[HSE06] alpha-Al2O3 in R-3c, complex formed by a Ge dopant on an Al site and a Zr dopant on an Al site (Ge_Al–Zr_Al) (remark: some electrons of Ge_Al–Zr_Al(-4) may be the host's own; Ge_Al–Zr_Al(-4) may not be converged; the host may rearrange around Ge_Al–Zr_Al(-4); some electrons of Ge_Al(-3) may be the host's own): E_bind (positive = bound) for (Ge_Al-Zr_Al)^{4-} from Ge_Al^{3-} + Zr_Al^{1-} = 0.99 eV
[HSE06] HfSiO4 in I4_1/amd, complex formed by a Hf vacancy and H in an interstitial position (V_Hf–H_i) (remark: the host may rearrange around v_Hf–H_i(+1)): E_bind (positive = bound) for (V_Hf-H_i)^{1+} from V_Hf^{0} + H_i^{1+} = 1.86 eV
[HSE06] low quartz (SiO2), complex formed by an Al dopant on a Si site and H in an interstitial position (Al_Si–H_i) (remark: Al_Si–H_i(-2) is lower with its parts further apart): E_bind (positive = bound) for EF at the CBM = -1.08 eV
[HSE06] alpha-quartz GeO2 in P3_121, complex formed by a N dopant on an O site and an O vacancy (N_O–V_O) (remark: N_O–v_O(+1) has rearranged away from the named sites): E_bind (positive = bound) for EF at midgap = 1.91 eV
[HSE06] 4H-SiC, complex formed by an O dopant on a C site and an O dopant on a C site (O_C–O_C): E_bind (positive = bound) for EF at midgap = 0.29 eV, E_bind (positive = bound) for EF at the CBM = 1.40 eV, E_bind (positive = bound) for neutral pair from neutral constituents = 1.33 eV
[PBE0] monoclinic ZrO2, complex formed by a Hf dopant on a Zr site and an Y dopant on a Zr site (Hf_Zr–Y_Zr): E_bind (positive = bound) for (Hf_Zr-Y_Zr)^{0} from Hf_Zr^{0} + Y_Zr^{0} = 0.01 eV, E_bind (positive = bound) for (Hf_Zr-Y_Zr)^{1-} from Hf_Zr^{0} + Y_Zr^{1-} = 0.01 eV
[PBE0] wurtzite ZnO in P63mc, Al on Zn's site next to Al on Zn's site: E_bind (positive = bound) for (Al_Zn-Al_Zn)^{2+} from Al_Zn^{1+} + Al_Zn^{1+} = -0.60 eV
[HSE06] monoclinic Ga2O3, complex formed by a Li dopant on a Ga site and a N dopant on an O site (Li_Ga–N_O) (remark: Li_Ga–N_O(+5) has rearranged away from the named sites; the host may rearrange around Li_Ga–N_O(+5); Li_Ga–N_O(+5) may not be converged): E_bind (positive = bound) for Fermi level at the host's own trapped hole's level = 3.85 eV
[r2SCAN] wurtzite AlN in P63mc, S on N's site next to a vacancy of Al (remark: S_N–v_Al can rearrange into a lower defect; v_Al can rearrange into a lower defect): E_bind (positive = bound) for (S_N-V_Al)^{1+} from S_N^{1+} + V_Al^{0} = 2.07 eV, E_bind (positive = bound) for (S_N-V_Al)^{0} from S_N^{1+} + V_Al^{1-} = 2.50 eV, E_bind (positive = bound) for (S_N-V_Al)^{1-} from S_N^{1+} + V_Al^{2-} = 2.94 eV, E_bind (positive = bound) for (S_N-V_Al)^{2-} from S_N^{1+} + V_Al^{3-} = 3.35 eV
[HSE06] HfZrO4 in Pc, complex formed by a C dopant on an O site and a La dopant on a Zr site (C_O–La_Zr), long-range-ordered alloy (remark: the host may rearrange around C_O–La_Zr(+5); C_O–La_Zr(+5) may not be converged; the host may rearrange around C_O(+6); C_O(+6) may not be converged; the host may rearrange around La_Zr(+2)): E_bind (positive = bound) for Fermi level at the host's own trapped hole's level = 1.00 eV
[HSE06] monoclinic HfO2 in P2_1/c, complex formed by an Al dopant on a Hf site and a Mg dopant on a Hf site (Al_Hf–Mg_Hf) (remark: the host may rearrange around Al_Hf–Mg_Hf(-1)): E_bind (positive = bound) for (Al_Hf-Mg_Hf)^{1-} from Al_Hf^{1-} + Mg_Hf^{0} = 1.10 eV
[r2SCAN] diamond cubic Si, complex formed by substitutional Al and Fe in an interstitial position (Al_Si–Fe_i): E_bind (positive = bound) for (Al_Si-Fe_i)^{0} from Al_Si^{1-} + Fe_i^{1+} = 0.68 eV
[HSE06] MgO in Fm-3m, complex formed by a B dopant on a Mg site and a Ga dopant on a Mg site (B_Mg–Ga_Mg): E_bind (positive = bound) for (B_Mg-Ga_Mg)^{2+} from B_Mg^{1+} + Ga_Mg^{1+} = 0.02 eV, E_bind (positive = bound) for (B_Mg-Ga_Mg)^{0} from B_Mg^{1+} + Ga_Mg^{1-} = 1.19 eV
[HSE06] hexagonal GaN, complex formed by a B dopant on a Ga site and a Ca dopant on a Ga site (B_Ga–Ca_Ga): E_bind (positive = bound) for EF at the VBM = 0.90 eV, E_bind (positive = bound) for EF at midgap = 0.38 eV, E_bind (positive = bound) for EF at the CBM = 0.38 eV, E_bind (positive = bound) for neutral pair from neutral constituents = 0.93 eV
[HSE06] 2H-WS2 in P6_3/mmc, complex formed by a Cl dopant on a S site and a W vacancy (Cl_S–V_W) (remark: v_W(-3) may not be converged): E_bind (positive = bound) for EF at the CBM = 2.52 eV
[r2SCAN] alpha-CaF2, complex formed by an O dopant on a F site and a F interstitial (O_F–F_i) (remark: the host may rearrange around O_F(+1)): E_bind (positive = bound) for (O_F-F_i)^{0} from O_F^{1+} + F_i^{1-} = 1.88 eV
[HSE06] 2H-MoS2 in P6_3/mmc, complex formed by a W dopant on a Mo site and H in an interstitial position (W_Mo–H_i): E_bind (positive = bound) for (W_Mo-H_i)^{1+} from W_Mo^{0} + H_i^{1+} = -0.05 eV, E_bind (positive = bound) for (W_Mo-H_i)^{0} from W_Mo^{0} + H_i^{0} = -0.03 eV, E_bind (positive = bound) for (W_Mo-H_i)^{1-} from W_Mo^{0} + H_i^{1-} = -0.04 eV
[r2SCAN] Cu2O in Pn-3m, Mg on Cu's site next to a vacancy of O (remark: the host may rearrange around Mg_Cu(-1)): E_bind (positive = bound) for (Mg_Cu-V_O)^{1-} from Mg_Cu^{1-} + V_O^{0} = 0.43 eV
[HSE06] anatase (TiO2), complex formed by an Al dopant on a Ti site and an Y dopant on a Ti site (Al_Ti–Y_Ti) (remark: the host may rearrange around Al_Ti–Y_Ti(+1); a lower state of Al_Ti–Y_Ti(+1) may be missing; the host may rearrange around Y_Ti(+1)): E_bind (positive = bound) for (Al_Ti-Y_Ti)^{1+} from Al_Ti^{0} + Y_Ti^{1+} = 0.85 eV
[HSE06] zinc-blende InP in F-43m, O on P's site next to a vacancy of P (remark: the host may rearrange around O_P–v_P(+2)): E_bind (positive = bound) for EF at the VBM = -0.37 eV, E_bind (positive = bound) for EF at midgap = 0.20 eV
[PBE0] β-Si3N4, complex formed by a C dopant on a N site and a Hf dopant on a Si site (C_N–Hf_Si) (remark: some electrons of C_N–Hf_Si(-2) may be the host's own): E_bind (positive = bound) for (C_N-Hf_Si)^{2-} from C_N^{1-} + Hf_Si^{1-} = -0.93 eV
[r2SCAN] zinc-blende CdTe, complex formed by a Cl dopant on a Te site and a Te vacancy (Cl_Te–V_Te): E_bind (positive = bound) for (Cl_Te-V_Te)^{3+} from Cl_Te^{1+} + V_Te^{2+} = -0.52 eV
[HSE06] tetragonal rutile SnO2, complex formed by a F dopant on an O site and a Sn vacancy (F_O–V_Sn) (remark: F_O–v_Sn can rearrange into a lower defect; v_Sn(-4) may not be converged; v_Sn can rearrange into a lower defect): E_bind (positive = bound) for (F_O-V_Sn)^{3-} from F_O^{1+} + V_Sn^{4-} = 2.77 eV
[r2SCAN] bixbyite In2O3, complex formed by a C dopant on an O site and a Zr dopant on an In site (C_O–Zr_In) (remark: the host may rearrange around C_O–Zr_In(+5); C_O–Zr_In(+5) may not be converged; the host may rearrange around C_O(+4)): E_bind (positive = bound) for (C_O-Zr_In)^{5+} from C_O^{4+} + Zr_In^{1+} = -1.65 eV